Simulation summary

With HSE06 ΔSCF on r2SCAN+rVV10 geometries, we obtain for a surface Al atom (bonded to 5 O, and to N of the adsorbate; 1.9 Å below the adsorbate-free surface's top heavy atom) beside intact adsorbed BuNH2 on amorphous Al2O3 with 7.2 OH groups/nm² (surface coverage 0.90 nm⁻²) (remark: one small patch, and a learned potential made the glass; the surface is metastable, as it has a lower form) an aluminum 2p3/2 core-electron binding energy shift (ΔCEBE) from the same level in the substrate of 0.59 eV.